Crystal, observed, Theory, Result
"orthorhombic PdF4(100)/hexagonal WSe2(0001) heterojunction, lattice match 2", -, r²SCAN+rVV10 with HSE06 band edges, valence band discontinuity ΔEv (positive if higher in PdF4) -1.91 eV; conduction band discontinuity ΔEc (positive if higher in PdF4) -0.368 eV
tetragonal InGaSb2(001) [zincblende (100)]/tetragonal Ca4As2O(001) heterojunction, -, r²SCAN+rVV10 with HSE06 band edges, valence band discontinuity ΔEv (positive if higher in InGaSb2) 1.05 eV; conduction band discontinuity ΔEc (positive if higher in InGaSb2) -0.701 eV
F-43m GaAs(110) on Fd-3m Si(110), "the interface of Si with GaAs: valence band offset = 0.05 eV (Si's edge is the higher, (110) face, amorphous Si on GaAs(110), photoemission), conduction band offset = 0.19 eV (GaAs's edge is the higher, (110) face, amorphous Si on GaAs(110), photoemission)", r²SCAN+rVV10 with HSE06 band edges, valence band discontinuity ΔEv (positive if higher in GaAs) 0.165 eV; conduction band discontinuity ΔEc (positive if higher in GaAs) 0.355 eV
layered LiNbO2(0001)/trigonal SnS2(0001) heterojunction, -, r²SCAN+rVV10 with HSE06 band edges, valence band discontinuity ΔEv (positive if higher in LiNbO2) 2.23 eV; conduction band discontinuity ΔEc (positive if higher in LiNbO2) 2.31 eV
rhombohedral LiCoO2(10-14)/kesterite Cu2ZnSnS4(100) heterojunction, -, r²SCAN+rVV10 with HSE06 band edges, valence band discontinuity ΔEv (positive if higher in LiCoO2) -0.987 eV; conduction band discontinuity ΔEc (positive if higher in LiCoO2) 1.94 eV
P21/m HfSe3(001) on Pnma Ba3GeO(010), -, r²SCAN+rVV10 with HSE06 band edges, valence band discontinuity ΔEv (positive if higher in HfSe3) -0.359 eV; conduction band discontinuity ΔEc (positive if higher in HfSe3) -0.113 eV
"P63mc ZnO(11-20) on Pmc21 AlInN2(100) [wurtzite (11-20)], fit 3", -, r²SCAN+rVV10 with HSE06 band edges, valence band discontinuity ΔEv (positive if higher in ZnO) -0.757 eV; conduction band discontinuity ΔEc (positive if higher in ZnO) -0.751 eV
monoclinic Te2O5(001)/hexagonal MoS2(0001) heterojunction, -, r²SCAN+rVV10 with HSE06 band edges, valence band discontinuity ΔEv (positive if higher in Te2O5) -2.72 eV; conduction band discontinuity ΔEc (positive if higher in Te2O5) -0.831 eV
rhombohedral Bi2GeTe4(0001)/rhombohedral AgScO2(01-12) heterojunction, -, r²SCAN+rVV10 with HSE06 band edges, valence band discontinuity ΔEv (positive if higher in Bi2GeTe4) 0.908 eV; conduction band discontinuity ΔEc (positive if higher in Bi2GeTe4) -2.27 eV
tetragonal Ca2ZnN2(001)/cubic Ca3BiN(100) heterojunction, -, r²SCAN+rVV10 with HSE06 band edges, valence band discontinuity ΔEv (positive if higher in Ca2ZnN2) -0.834 eV; conduction band discontinuity ΔEc (positive if higher in Ca2ZnN2) 0.0567 eV
cubic LaN(100)/cubic MgSe(100) heterojunction, -, r²SCAN+rVV10 with HSE06 band edges, valence band discontinuity ΔEv (positive if higher in LaN) -0.620 eV; conduction band discontinuity ΔEc (positive if higher in LaN) -2.51 eV
rhombohedral FeBO3(10-14)/orthorhombic GeS(100) heterojunction, -, r²SCAN+rVV10 with HSE06 band edges, valence band discontinuity ΔEv (positive if higher in FeBO3) -2.51 eV; conduction band discontinuity ΔEc (positive if higher in FeBO3) -0.464 eV
orthorhombic LaOS(201)/stannite Cu2CdGeTe4(001) heterojunction, -, r²SCAN+rVV10 with HSE06 band edges, valence band discontinuity ΔEv (positive if higher in LaOS) -0.349 eV; conduction band discontinuity ΔEc (positive if higher in LaOS) 1.64 eV
rhombohedral BaTiO3(11-20)/cubic La2O3(110) heterojunction, -, r²SCAN+rVV10 with HSE06 band edges, valence band discontinuity ΔEv (positive if higher in BaTiO3) -0.340 eV; conduction band discontinuity ΔEc (positive if higher in BaTiO3) -1.58 eV
"I41/amd HfSiO4(110) on R-3m Sr3V2O8(01-12), fit 2", -, r²SCAN+rVV10 with HSE06 band edges, valence band discontinuity ΔEv (positive if higher in HfSiO4) -1.32 eV; conduction band discontinuity ΔEc (positive if higher in HfSiO4) 0.734 eV
"orthorhombic Sr2PdO3(001)/tetragonal Si3Ge(210) [diamond structure (310)] heterojunction, lattice match 2", -, r²SCAN+rVV10 with HSE06 band edges, valence band discontinuity ΔEv (positive if higher in Sr2PdO3) -1.07 eV; conduction band discontinuity ΔEc (positive if higher in Sr2PdO3) 0.134 eV